Calculated properties

Crystal & Symmetry & Method & Remark & Computed band gap [eV] \\
\hline
(C₆H₁₆O₂N₄)F₂ & P2₁/c & HSE06+D3 & - & 5.01 \\
PrU2O6 & P-3m1 & DFT (r2SCAN) & 4f levels left out & 0.00 \\